{"formula": "amorphous In-Zn oxide (In:Zn = 1:1)", "case": "In atom (bonded to 5 O; 2.51 Å from the defect) at interstitial H (charge -1; as H on metal; nearest metals In at 1.8 Å, Zn at 1.9 Å, In at 2.5 Å, In at 2.8 Å and Zn at 2.8 Å)", "xc": "r2SCAN", "remark": "not checked against measurements; a learned potential made the glass; usually not the lowest form at this charge; without the cell's charged background, about 0.2 eV higher per unit of positive charge; with the core hole its sign may differ", "initial-state contribution to the In 1s binding energy shift from the average over In atoms in the defect-free film [eV]": -0.48, "initial-state ΔBE(In 1s) vs. the same atom without the defect [eV]": -0.23}
{"formula": "gas-phase reaction cyclo[CH2CHCHCH2CHCHCHCH] → cyclo[CCCH2CHCHCH2CHCH] + H2", "xc": "CCSD(T)//PBE0-D3(BJ)", "remark": "not checked against measurements", "ΔH_r(T = 298 K) [kJ mol⁻¹]": 216.6}
{"formula": "one N atom replacing one O atom in a-InGaZnO4", "case": "O site with d(O–Ga) = 1.89 Å, d(O–Zn) = 1.95 Å, d(O–In) = 2.12 Å in the defect-free cell", "xc": "HISS", "remark": "a learned potential made the glass; not checked against measurements, and a related check on crystals missed; one site in one model", "reaction energy ΔE for V_O (charge 0) + ½N2 → filled site (charge -1) with E_F at the conduction band minimum (negative if favourable) [eV]": -0.90, "reaction energy ΔE for V_O (charge +2) + ½N2 → filled site (charge -1) with E_F at the conduction band minimum (negative if favourable) [eV]": -1.52}
{"formula": "bare Pt(111)", "case": "tetrakis(dimethylamido)hafnium adsorbed on a full inhibitor layer of butanethiol (bound by BuSH → C4H9S* + ½ H2; 5.4 per nm²), less one molecule per cell,, 1.67 nm² cell, gas at 10 Pa", "xc": "transition-state theory on rev-vdW-DF2//r2SCAN+rVV10", "remark": "not checked against measurements; with estimated vibrations", "base-10 logarithm of the equilibrium fractional coverage of the intact adsorbate at 250 °C, without reactions": -9.5}
{"formula": "tetragonal (P42/nmc) HfO2 with Mg on 3.12% of the cation sites and compensating vacancies on 1.56% of the O sites", "case": "clamped to the polar phase's (111) plane at +2% biaxial strain, in its own lowest orientation, one quasi-random Hf31MgO63 cell", "xc": "r2SCAN+rVV10", "remark": "the tetragonal cell is distorted, and is tetragonal only on average", "mass density [g cm⁻³]": 10.138, "effective polar-mode frequency [cm-1]": 229}
{"formula": "HCHO* → CH2* + O* on Mo(111)", "xc": "r2SCAN+rVV10//rev-vdW-DF2", "remark": "the same calculation in rev-vdW-DF2 missed its lab check", "E_a from the adsorbed reactant [eV]": 0.67, "apparent activation energy relative to the gas-phase reactant [eV]": -1.78}
{"formula": "AbA CaC AbA configuration of a MoS2/WS2/MoS2 heterostack (bottom → top)", "case": "sites labeled bottom to top, uppercase for anions and lowercase for cations, strained to the same lattice parameter", "xc": "r2SCAN+rVV10", "remark": "not checked against measurements", "interlayer electron transfer from layer 1 up to layer 2 [×10¹² cm⁻²]": -2.74, "interlayer electron transfer from layer 2 up to layer 3 [×10¹² cm⁻²]": 2.74}
{"formula": "ytterbium-doped wurtzite GaN (16.7% of cation sites)", "case": "zero stress, one Ga40Yb8N48 SQS supercell, coherent switching path through the planar layered-hexagonal structure", "xc": "r2SCAN+rVV10", "remark": "not checked against measurements", "ferroelectric switching barrier [meV per formula unit]": 353.0, "reaction energy of polarization switching, E_final − E_initial, without dopant rearrangement [meV per formula unit]": 1.9, "P_sp (half the switching charge along c) [μC cm⁻²]": 122.3}